Calculations on a neutral magnesium-on-indium antisite defect (MgIn) in cubic ordered Mg0.5Cd0.5In2O4 in F-43m, no. 216 (28-atom cell, from the pure elements) with r²SCAN (remark: doubtful: it includes the strain energy of another functional's geometry) yield an energy of formation of 0.01 eV.